DFT results

| Formula | Method | Remark | Result |
|---|---|---|---|
| InAs1−xPx (x = 0.5625)/InxGa1−xP (x = 0.9375) interface grown on InP(001) | HSE06+SOC | - | CBM of In0.9375Ga0.0625P relative to InAs0.4375P0.5625 0.201 eV; VBM of InAs0.4375P0.5625 relative to In0.9375Ga0.0625P 0.268 eV; calculated energy gap of InAs0.4375P0.5625 0.896 eV; calculated energy gap of In0.9375Ga0.0625P 1.365 eV |
| film of YIn on SiGe(100) | r2SCAN with HSE06 band edges | this method failed its lab check | Ec − EF at the interface 0.19 eV; EF − Ev at the interface 0.84 eV |
| monoclinic zinc metavanadate (001)/titanium dioxide (101) [P4_2/mnm] interface | r2SCAN+rVV10 | - | ideal work of separation (W_sep) 1.81 J/m^2; shortest film–substrate distance 1.87 Å; interfacial dipole -1.17 eV |
| film of scandium monosilicide on silicon(100), with interfacial W | r²SCAN | - | interfacial energy per unit area (γ_int) 1.11 J/m^2 |